First-principles data

Crystal & System & Functional & Remark & Result \\
\hline
elementary step Ni(CO)2* → Ni(CO)* + CO* over the Si termination of NiSi2(111) in the presence of preadsorbed nickel (15.6 atoms/nm²) & supercell area of 1.15 nm² & harmonic transition-state theory on rev-vdW-DF2 & this method missed its lab check on clean surfaces' barriers & log10 kf(200 °C) in s⁻¹ 5.5; log10 kf(300 °C) in s⁻¹ 6.7; log10 kf(400 °C) in s⁻¹ 7.6; log10(k_rev/s⁻¹) at 300 °C, per site at unit coverages 8.2 \\
Langmuir–Hinshelwood step Co(acac)3* + O* → Co(acac)2* + CH3C(O)2CHC(CH3)O* over Co(0001) & acac: acetylacetonate & harmonic transition-state theory on RPBE//rev-vdW-DF2 & the barrier may be far too high, as the path may not begin at the reactant's lowest pose; DFT didn't follow the whole path & log10 k_fwd (s⁻¹ per site, unit coverages) at 200 °C 0.0; log10 k_fwd (s⁻¹ per site, unit coverages) at 300 °C 2.3; log10 k_fwd (s⁻¹ per site, unit coverages) at 400 °C 4.0; log10(k_rev/s⁻¹) at 300 °C, per site at unit coverages 10.0 \\
the reaction Ni(Me-amd)2* → Ni(CH3NC(CH3)NCH2)(Me-amd)* + H* on Ni/Si-terminated NiSi(111) precovered with 7.8 Ni per nm² & 1.54 nm² cell, Me-amd: N,N'-dimethylacetamidinate & harmonic transition-state theory on rev-vdW-DF2 & this method missed its lab check on clean surfaces' barriers; the surface itself rearranges; may be too fast, as any rise to the separated fragments isn't counted & log10 kf(200 °C) in s⁻¹ 4.5; log10 kf(300 °C) in s⁻¹ 5.6; log10 kf(400 °C) in s⁻¹ 6.4; log10 of the fraction of gas-phase collisions with the surface that lead to reaction at 300 °C 0.0 \\
reaction ZrBr* + H* → Zr* + HBr* on Al-terminated D023-ZrAl3(110) & - & harmonic transition-state theory on rev-vdW-DF2 & this method missed its lab check on barriers; a lower minimum lies just before the saddle & log10 k_fwd (s⁻¹ per site, unit coverages) at 200 °C -14.4; log10 k_fwd (s⁻¹ per site, unit coverages) at 300 °C -9.5; log10 k_fwd (s⁻¹ per site, unit coverages) at 400 °C -6.1 \\
reaction Ti(N(CH3)2)2Cl2* → Ti(CH3NCH2)(N(CH3)2)Cl2* + H* on Si/Ti-terminated C54-TiSi2(131) (axes a < b < c) & - & harmonic transition-state theory on rev-vdW-DF2 & this method missed its lab check on barriers; the barrier may be too low, as DFT didn't follow the whole path; it probably has a faster way to split & log10 kf(200 °C) in s⁻¹ 5.2; log10 kf(300 °C) in s⁻¹ 6.7; log10 kf(400 °C) in s⁻¹ 7.8; log10(k_rev/s⁻¹) at 300 °C, per site at unit coverages 4.6; log10 of the fraction of gas-phase collisions with the surface that lead to reaction at 300 °C 0.0 \\
reaction Rh(EtCp)(cod)* → Rh(cod)* + (EtCp)* on Rh(111) precovered with 7.6 O per nm² & 1.57 nm² cell, cod: 1,5-cyclooctadiene & harmonic transition-state theory on optB88-vdW//rev-vdW-DF2 & the same calculation in rev-vdW-DF2 missed its lab check on clean surfaces' barriers; includes a transfer of charge that depends on the cell, and is probably overstated; the layer has a lower arrangement that the search missed; the layer rearranges into a higher form than its reference, and a lower one may exist; the search may have missed a lower arrangement of the layer; the saddle is mainly another motion than the bond's breaking; may be too fast, as any rise to the separated fragments isn't counted & log10 kf(200 °C) in s⁻¹ -2.7; log10 kf(300 °C) in s⁻¹ -0.2; log10 kf(400 °C) in s⁻¹ 1.6 \\
loss of one H atom from adsorbed CH3CH2OH to the Ru(0001) surface, leaving CH3CHOH* and H*, at an oxygen precoverage of 9.8 atoms per nm² & supercell area of 1.02 nm² & harmonic transition-state theory on optB88-vdW//rev-vdW-DF2 & the same calculation in rev-vdW-DF2 missed its lab check on clean surfaces' barriers; the barrier may be too high, as the path starts above the reactants' lowest state & log10 kf(200 °C) in s⁻¹ 0.8; log10 kf(300 °C) in s⁻¹ 3.0; log10 kf(400 °C) in s⁻¹ 4.5; log10(k_rev/s⁻¹) at 300 °C, per site at unit coverages 10.7 \\
H2O(ads) → OH(ads) + H(ads) on Mo(321) at a N(CH3)2 precoverage of 3.6 nm⁻² & supercell area of 1.11 nm² & harmonic transition-state theory on rev-vdW-DF2 & this method missed its lab check on clean surfaces' barriers & log10 kf(200 °C) in s⁻¹ 11.3; log10 kf(300 °C) in s⁻¹ 11.6; log10 kf(400 °C) in s⁻¹ 11.8; log10(k_rev/s⁻¹) at 300 °C, per site at unit coverages -4.5 \\
*Hf(NH3)Br2 → *Hf(NH2)Br2 + *H on the Hf/N-terminated HfN(100) facet & - & harmonic transition-state theory on r2SCAN+rVV10//rev-vdW-DF2 & the same calculation in rev-vdW-DF2 missed its lab check on barriers; the barrier may be too low, as DFT didn't follow the whole path & log10 kf(200 °C) in s⁻¹ 6.9; log10 kf(300 °C) in s⁻¹ 7.8; log10 kf(400 °C) in s⁻¹ 8.4; log10(k_rev/s⁻¹) at 300 °C, per site at unit coverages -4.5 \\
the reaction Ru(acac)3* → Ru(acac)2* + acac* on Al-terminated RuAl(100) precovered with 4.3 C2H5 per nm² & 1.61 nm² cell, acac: acetylacetonate & harmonic transition-state theory on rev-vdW-DF2 & this method missed its lab check on clean surfaces' barriers; a lower path may have been missed; only an estimate, as no saddle converged; may be too fast, as any rise to the separated fragments isn't counted & log10 kf(200 °C) in s⁻¹ -6.7; log10 kf(300 °C) in s⁻¹ -3.2; log10 kf(400 °C) in s⁻¹ -0.8; common logarithm of the reaction probability per surface collision from the gas phase at 300 °C, layer blocking not included -20.6 \\
the reaction SiHCl3* → SiCl3* + H* on Si-terminated TaSi2(10-12) precovered with 7.9 Cl per nm² & 1.53 nm² cell & harmonic transition-state theory on RPBE//rev-vdW-DF2 & the surface itself rearranges; the layer rearranges into a lower form than its reference; counts from the reactant's rearranged layer; the top may be too high, as its layer is in a higher form than the reactant's; may include a further rebuilding of the surface; may be too fast, as any rise to the separated fragments isn't counted; the reactant is unbound in this method, so this means little & log10 kf(200 °C) in s⁻¹ -14.7; log10 kf(300 °C) in s⁻¹ -10.0; log10 kf(400 °C) in s⁻¹ -6.8 \\
the reaction SiH3Cl* → SiH3* + Cl* on Ni-terminated δ-Ni2Si(100) (axes b < a < c) precovered with 5.7 CO per nm² & 1.05 nm² cell & harmonic transition-state theory on rev-vdW-DF2 & this method missed its lab check on clean surfaces' barriers; the layer rearranges into a higher form than its reference, and a lower one may exist; it may split as it lands; the barrier may be too high, as the path starts above the reactants' lowest state; no saddle was found on the path & log10 kf(200 °C) in s⁻¹ 3.7; log10 kf(300 °C) in s⁻¹ 5.5; log10 kf(400 °C) in s⁻¹ 6.7 \\